Mo2GaC MAX phase (P63/mmc), Cr substituting for Ga, 1 in 8 by HSE → substitution energy 1.05 eV